DFT results

Calculations on Se on Si's site next to interstitial H in diamond cubic Si (Fd-3m) (net spin 0 μB at charge +1 and 1 μB at charge 0) with DD-r²SCAN (remark: depends on the cell's size; such values missed their lab check) yield a structural relaxation energy of the q = +1 state from the atomic positions of the q = 0 state of 0.04 eV, a mean number of phonons emitted (Huang–Rhys factor) on relaxing in charge state +1 from the charge 0 geometry of 1.5, an effective vibrational energy ħΩ of the charge +1 state along the +1/0 configuration coordinate of 24 meV, a structural relaxation energy of the q = 0 state from the atomic positions of the q = +1 state of 0.03 eV, a mean number of phonons emitted (Huang–Rhys factor) on relaxing in charge state 0 from the charge +1 geometry of 1.4 and an effective vibrational energy ħΩ of the charge 0 state along the +1/0 configuration coordinate of 22 meV.

With ωB97M-V//ωB97X-D3(BJ), we obtain for gaseous NiF(dmamp)⁺ (cation of: (1-dimethylamino-2-methyl-2-propoxo)fluoronickel) a multiplicity of the electronic ground state of 2.

Calculations on H2S adsorbed on bare 4H-SiC(11-20) (coverage 0.93 per nm², intact) with rev-vdW-DF2//r²SCAN+rVV10 (remark: the same calculation in r2SCAN+rVV10 missed its lab check; at best metastable, as a reacted form is lower in r2SCAN+rVV10) yield a binding energy to the surface (negative if bound) of -1.12 eV.

With r²SCAN with HSE06 band edges, we obtain for a magnesium-for-calcium substitution in cubic calcium fluoride (remark: the carriers may be the host's own; a charge may not be stable; the host's gap may be too narrow; the carriers probably lie mostly on the host's atoms) a (0/2−) level relative to the valence band maximum of 9.23 eV and a (0/2−) level's depth below the conduction band minimum of 0.21 eV.

With RPBE//rev-vdW-DF2, we obtain for the reaction Rh(acac)(CO)2* → Rh(CH3C(O)CHC(CH2)O)(CO)2* + H* on Rh(111) precovered with 10.2 O per nm² (1.57 nm² cell, acac: acetylacetonate) a saddle-point energy with respect to the gaseous reactant of 2.25 eV.

Calculations on Mo(PhEt)2 adsorbed on Mo(110) (PhEt: ethylbenzene) with detailed balance with unit sticking on r²SCAN+rVV10//rev-vdW-DF2 (remark: the same calculation in rev-vdW-DF2 missed its lab check on binding energies) yield a lg(k_des/s⁻¹) at T = 200 °C of -8.9, a lg(k_des/s⁻¹) at T = 300 °C of -4.1 and a lg(k_des/s⁻¹) at T = 400 °C of -0.8.

With scalar-relativistic PBE0, we obtain for an isolated pair of neutral Y and Re atoms (lowest electronic state found, classical scattering by the repulsive part of the potential, by centre-of-mass energy) (remark: not checked against measurements) a diffusion cross-section Q⁽¹⁾ at E = 100 eV of 4.80 Å², a diffusion cross-section Q⁽¹⁾ at E = 300 eV of 3.22 Å², a diffusion cross-section Q⁽¹⁾ at E = 1000 eV of 1.88 Å² and a diffusion cross-section Q⁽¹⁾ at E = 3000 eV of 1.04 Å².

Calculations on Al-substituted polar orthorhombic Hf0.5Zr0.5O2 with Al on 12.5% of cation sites and 3.12% of the O sites vacant to compensate it (zero stress, one Hf14Zr14Al4O62 special quasirandom structure (SQS)) with r²SCAN+rVV10 (remark: the polar phase is strongly distorted; a more distorted form of the stress-free polar phase is lower) yield an effective coordination of Al atoms of 5.0, an average bond length lav of Al of 1.892 Å, an effective coordination of Hf atoms of 6.4, an average bond length lav of Hf of 2.115 Å, an effective coordination of Zr atoms of 6.3 and an average bond length lav of Zr of 2.129 Å.

Calculations on a cobalt-for-indium substitution in bixbyite indium oxide (charge +1, spin 1/2, on the In site with 6 O at a mean 2.18 Å, about S6 symmetry, nucleus: In with 6 O at 2.12 to 2.27 Å, 3.3 Å from the atom with the most spin, mean of 6 alike) with PBEsol on HSE06 geometries yield an indium-115 quadrupole coupling constant eQV_zz/h of 147 MHz and a Voronoi spin population of the atom of 0.001 electrons.

Calculations on the Σ11 (110) twist grain boundary in fcc Cu with RPBE (remark: not checked against measurements) yield a work of separation per unit area of 2.00 J/m².

With HSE06 on r²SCAN geometries, we obtain for an In atom (neighbours O at 2.09, 2.11, 2.14, 2.14 and 2.29 Å; nearest metal Ga at 3.08 Å; 3.05 Å from the defect) at an O vacancy holding two H (charge +1; as H2; the missing O was bonded to 1 Ga and 2 Zn; nearest metals Ga at 1.8 Å, Zn at 2.6 Å, Zn at 2.8 Å, In at 3.1 Å and Ga at 3.7 Å) in low-density a-InGaZnO4 (ρ = 4.75 g/cm³) (remark: a learned potential made the glass; the structure isn't a minimum in HSE06; this form is never the stable one in HSE06) a s-channel spin population in the atom's projector augmented-wave sphere of -0.001 electrons, a l = 1 projected spin population in the atom's PAW augmentation sphere of -0.001 electrons and a d spin density integrated over the atom's PAW sphere of 0.001 electrons.

Calculations on the initial uptake of HfCl4 after the inhibitor acetic acid (100 Pa; a full layer wherever it stays) on clean W(110) vs. a-Si3N4 bearing 4.3 NH2/nm² and 4.3 NH/nm² (at 10 Pa precursor) with transition-state theory on rev-vdW-DF2//r²SCAN+rVV10 (no better than guessing on published processes) (remark: this method missed its lab check on sticking probabilities; first steps on ideal surfaces, not a film's selectivity; one patch of a glass that a learned potential made; the limits are for a further step that takes 1 s or no time; the slab has a lower form; this approach missed its lab check on selectivity; uptake on Si3N4 may be too high; uptake on W(110) is rough) yield a lower bound on log10 of the ratio of uptake rates, W(110) to Si3N4, at 150 °C of -25.5, a lower bound on log10 of the ratio of uptake rates, W(110) to Si3N4, at 250 °C of -24.0, a lower bound on log10 of the ratio of uptake rates, W(110) to Si3N4, at 350 °C of -13.7, an orders of magnitude by which uptake on W(110) is faster than on Si3N4 at 150 °C, upper limit of -18.1, an orders of magnitude by which uptake on W(110) is faster than on Si3N4 at 250 °C, upper limit of -5.4 and an orders of magnitude by which uptake on W(110) is faster than on Si3N4 at 350 °C, upper limit of -4.6.